Within LDA, GaAl2N3 (P3m1) (P3m1 order with 17% unlike pairs) is found to have a formation energy from the elements of -1.43 eV atom⁻¹.
Within SevenNet-0 (machine-learned potential), ZnGe2SnO5 (P3m1) (remark: doubtful: it includes the strain energy of another functional's geometry) is found to have a formation energy from the elements of -1.18 eV atom⁻¹.
Within r2SCAN+rVV10, PbGeO2 (Pnma) (remark: doubtful: it includes the strain energy of another functional's geometry) is found to have a formation energy from the elements of -1.34 eV atom⁻¹.
Al2CuRu (P4/mmm) was studied in PET-OMat-S (machine-learned potential), where its formation energy from the elements equals -0.52 eV atom⁻¹.
Within PET-MAD-S 1.6+D3(BJ) (machine-learned potential), Ga4Te2SeS (P3m1) (P3m1 atomic arrangement with 12% mixed pairs) is found to have a formation energy from the elements of -0.55 eV atom⁻¹.
PbSi5Ge5C (Cm) was studied in PBEsol, where its formation energy from the elements equals 0.18 eV atom⁻¹.
PbSi3C4 (R3m) was studied in LDA (remark: doubtful: it includes the strain energy of another functional's geometry), where its formation energy from the elements equals 1.09 eV atom⁻¹.
Within PBEsol, ZrHfO4 (I41/a) is found to have a formation energy from the elements of -3.53 eV atom⁻¹.
Within r²SCAN, NiNb7Si8 (Pm) is found to have a formation energy from the elements of -0.52 eV atom⁻¹.
Within PBE, InScS3 (Cm) is found to have a formation energy from the elements of -1.15 eV atom⁻¹.
Within PBE, GePb3C3Sn (R3m) (remark: doubtful: it includes the strain energy of another functional's geometry) is found to have a formation energy from the elements of 1.10 eV atom⁻¹.
Within r²SCAN, LaB3C3 (R3m) is found to have a formation energy from the elements of -0.19 eV atom⁻¹.
Within PBE, TiSiC2 (R3m) is found to have a formation energy from the elements of 0.24 eV atom⁻¹.
Within MS2, polar orthorhombic HfO2 (Pca21) (remark: doubtful: it includes the strain energy of another functional's geometry) is found to have a formation energy from the elements of -3.70 eV atom⁻¹. Experiment gives HfO2 (phase not stated) a formation enthalpy of -3.845 eV/atom (298 K).
Within MACE-MPA-0 (machine-learned potential), Sn8CuSb (C222) is found to have a formation energy from the elements of 0.06 eV atom⁻¹.
Al2AsSb (P-4m2) was studied in PBE, where its formation energy from the elements equals -0.29 eV atom⁻¹.